Simulation summary

We ran PBEsol on perovskite SrTiO3 with 4 Ba for Sr in 8 formula units (one quasi-random cell, (001) film at 0% biaxial strain, space group Cc) (remark: not checked against measurements; for one orientation of the dopants) and found that its strain-induced energy change ΔE from the zero-stress state is 0.1 meV per formula unit and its average in-plane normal stress (positive in tension) is 0.1 GPa.
When TiO₂:Al (rutile, 2 Al_Ti + 1 V_O in 16 f.u.) (fully strained (001) epilayer on RuO₂, lowest-energy configuration sampled, SG Cm) is calculated with PBEsol (remark: not checked against measurements; the rutile cell can't hold a distortion that may lower it), the strain-induced energy change ΔE from the zero-stress state is 38.4 meV per formula unit, the average in-plane normal stress (positive in tension) is -8.3 GPa and the externally imposed biaxial lattice strain (tension taken as positive) is -2.48 %.
We ran r²SCAN+rVV10 on SrTiO₃ perovskite ((001) film clamped to the lattice of SrNbO3, space group Ima2) (remark: not checked against measurements) and found that its strain-induced energy change ΔE from the zero-stress state is 78.8 meV per formula unit, its average in-plane normal stress (positive in tension) is 6.1 GPa and its externally imposed biaxial lattice strain (tension taken as positive) is 3.13 %.
We ran PBEsol on the Ruddlesden-Popper phase Sr₃Ti₂O₇ (pseudomorphic (001) layer, equibiaxial strain +0.5%, crystal symmetry I4/mmm) (remark: not checked against measurements) and found that its strain-induced energy change ΔE from the zero-stress state is 7.4 meV per formula unit and its average in-plane normal stress (positive in tension) is 1.5 GPa.
When the Ruddlesden-Popper phase Ba₂TiO₄ (pseudomorphic (001) layer, equibiaxial strain -2%, crystal symmetry I4/mmm) is calculated with PBEsol (remark: not checked against measurements), the strain-induced energy change ΔE from the zero-stress state is 58.5 meV per formula unit and the average in-plane normal stress (positive in tension) is -5.0 GPa.
We ran LDA on rock-salt MgO with 4 Be for Mg in 16 formula units (one quasi-random cell, (111) film clamped to the lattice of TiN, space group P1) (remark: not checked against measurements; for one orientation of the dopants) and found that its strain-induced energy change ΔE from the zero-stress state is 5.3 meV per formula unit, its average in-plane normal stress (positive in tension) is 3.9 GPa and its externally imposed biaxial lattice strain (tension taken as positive) is 1.23 %.
When Be-doped rock-salt MgO (1 Be replacing Mg in 16 formula units) ((111)-oriented film under +2% biaxial strain, space group Cm) is calculated with PBEsol (remark: not checked against measurements), the strain-induced energy change ΔE from the zero-stress state is 15.8 meV per formula unit and the average in-plane normal stress (positive in tension) is 6.6 GPa.
We ran LDA on the Ruddlesden-Popper phase Sr₅Ti₄O₁₃ ((001) film at +2% biaxial strain, space group Cmc21) (remark: not checked against measurements) and found that its strain-induced energy change ΔE from the zero-stress state is 173.4 meV per formula unit and its average in-plane normal stress (positive in tension) is 4.8 GPa.